First-principles data

tetragonal PSi [#87], (310) face by r2SCAN meta-GGA => surface energy 0.9 J/m2
hexagonal AlC$_{2}$V$_{3}$ [#194] by r2SCAN meta-GGA => density 5.19 g/cm³, energy above competing phases 4 meV/atom, cohesive energy 6.08 eV/atom, states at Fermi level 0.49 per eV per atom
rhombohedral GaNa$_{3}$O$_{4}$V$_{2}$ [#166] by r2SCAN meta-GGA => computed band gap 0.0 eV
orthorhombic GePS [#17] by HSE06+D3 => lattice thermal conductivity along a at 300 K by the Boltzmann equation in HSE06 10.90 W/(m K), lattice thermal conductivity along b at 300 K by the Boltzmann equation in HSE06 1.99 W/(m K), lattice thermal conductivity along c at 300 K by the Boltzmann equation in HSE06 11.50 W/(m K), share of the heat-carrying phonons' scattering that is by four-phonon collisions at 300 K by the Boltzmann equation in HSE06 9.5 %, lattice thermal conductivity in its best direction at 300 K by the Boltzmann equation in HSE06 11.50 W/(m K), free path beyond which half of the heat is carried at 300 K by the Boltzmann equation in HSE06 72.7 nm
Bi4CdS7 [P-3m1] by r²SCAN+rVV10 => net magnetic moment 0.0 μB/atom
tetragonal HfMgN$_{2}$ [#141] by r2SCAN meta-GGA => bulk modulus 206 GPa
PtAuTe4 [P-3m1] by r²SCAN+rVV10 => formation energy -0.2 eV/atom
rhombohedral Ga$_{4}$La$_{3}$O$_{12}$Y [#161] by r2SCAN meta-GGA => largest longitudinal piezoelectric stress coefficient 3.02 C/m², largest longitudinal piezoelectric strain coefficient 11.5 pC/N, largest longitudinal piezoelectric voltage coefficient 28.1 mV m/N, largest piezoelectric shear coefficient 8.9 pC/N, hydrostatic piezoelectric coefficient 9.9 pC/N, largest coupling of a longitudinal thickness vibration 8.1 %
MgSn(PO4)2 [C2/m] by DD-RSH-CAM with spin-orbit coupling => computed excess of the least direct gap over the band gap by DD-RSH-CAM 0.07 eV
tetragonal Al$_{3}$Ge$_{2}$Os$_{2}$Re [#123], (110) face by r2SCAN meta-GGA => surface energy 1.9 J/m2
orthorhombic O$_{3}$Ti$_{2}$ [#73] by r²SCAN+U => computed Kane energy of the transition across the least direct gap 0.00 eV, computed height of the onset of absorption above the band gap 0.37 eV, birefringence at 589 nm 0.191, refractive index at 589 nm 2.15
hexagonal AuSi$_{3}$Sr$_{2}$ [#191] by revTPSS => volume 23 Å³/atom